Simulation summary

Task: estimate the PBEsol result for wurtzite ZnSe, 180° domain wall, (31-40) wall plane (an IDB* broken by a kink at every 3.5 cells, which steps forward by shifting these kinks along) (remark: not checked against measurements).
Answer: domain-wall energy 151.1 mJ/m², barrier to domain-wall propagation by one step, whole wall moving together 61.8 mJ/m² and polarization change from one side of the DW to the other 116.8 μC cm⁻²

Task: estimate the r2SCAN+rVV10 result for the 180° ferroelectric domain wall parallel to (100) in the polar orthorhombic (Pca2_1) phase of Hf0.5Zr0.5O2 (with the tetragonal pattern kept and the polar layers shifted by half a cell, cations ordered in planes that alternate along c, at -1% biaxial strain across the polar axis) (remark: not checked against measurements).
Answer: domain-wall energy 490.6 mJ/m², areal energy barrier for the whole domain wall to move by one step, oxygen not leaving its cation tetrahedron 5.7 mJ/m², 0 K critical field Ec for uniform domain wall translation without oxygen leaving its cation tetrahedron 0.76 MV/cm, polarization change across the domain wall, O staying in its cation tetrahedron 114.2 μC cm⁻² and dilation across the domain wall 8 pm

Q: What does HSE06 on r2SCAN+rVV10 geometries give for the 180° domain wall on (010) in polar orthorhombic (Pca21) ZrO2 (with the tetragonal pattern reversed and the polar layers in register, which is locally Pbca, at -2% biaxial strain across the polar axis) (remark: not checked against measurements)?
A: The domain-wall energy is -42.4 mJ/m² and the areal energy barrier for the whole domain wall to move by one step, oxygen not leaving its cation tetrahedron is 360.8 mJ/m².

Q: What does LDA on r2SCAN+rVV10 geometries give for the 180° domain wall on (100) in polar orthorhombic (Pca21) HfO2 (with the tetragonal pattern kept and the polar layers in register) (remark: not checked against measurements)?
A: The domain-wall energy is 266.3 mJ/m² and the areal energy barrier for the whole domain wall to move by one step, oxygen not leaving its cation tetrahedron is 118.6 mJ/m².

Task: estimate the PBEsol result for wurtzite ZnO, 180° domain wall, (31-40) wall plane (at -2% biaxial strain transverse to the polar axis, IDB* domain wall, kink-to-kink distance 3½ cells, step carried by the kinks already present) (remark: not checked against measurements).
Answer: domain-wall energy 203.1 mJ/m², barrier to domain-wall propagation by one step, whole wall moving together 83.1 mJ/m² and polarization change from one side of the DW to the other 188.1 μC cm⁻²

Q: What does HSE06 on r2SCAN+rVV10 geometries give for wurtzite GaN, 180° domain wall, (31-40) wall plane (at -1% biaxial strain transverse to the polar axis, IDB* domain wall, kink-to-kink distance 3½ cells, step carried by the kinks already present) (remark: not checked against measurements)?
A: The domain-wall energy is 366.3 mJ/m² and the barrier to domain-wall propagation by one step, whole wall moving together is 165.6 mJ/m².